Calculated properties

r²SCAN+rVV10 run on amorphous (ZrO2)0.77(GeO2)0.05(TeO2)0.18 (remark: a learned potential made the glass; this method failed its lab check; its conductivities tend to be low) finished: Allen-Feldman thermal conductivity at 300 K = 0.853 W/(m K), thermal diffusivity at 300 K = 0.362 mm²/s
r²SCAN+rVV10 run on amorphous Sb19Se47S34 (remark: a learned potential made the glass; this method failed its lab check; its conductivities tend to be low) finished: Allen-Feldman thermal conductivity at 300 K = 0.140 W/(m K), thermal diffusivity at 300 K = 0.105 mm²/s